1. TlMg3Y4 (R-3m), (10-10) facet: r2SCAN surface energy 1.11 J/m2
2. Mn3Pt (P63/mmc), (10-11) surface: r2SCAN surface energy 1.90 J/m2
3. Ni2Ta4C (Fd-3m), (100) facet, NM calculation: r2SCAN surface energy 3.32 J/m2
4. BeLi2I4 (I-42m), (001) facet: r2SCAN+rVV10 surface energy 0.25 J/m2
5. Al5Sc3O12 (Ia-3d), (100) facet: r2SCAN (remark: may be polar) surface energy 2.57 J/m2
6. Nb3Se4 (P63/m), (11-20) facet: r2SCAN surface energy 0.73 J/m2
7. SrZnC2O6 (R-3), (10-14) facet: r2SCAN+rVV10 surface energy 0.56 J/m2
8. LiBaP (P63/mmc), (10-12) surface: r2SCAN surface energy 0.64 J/m2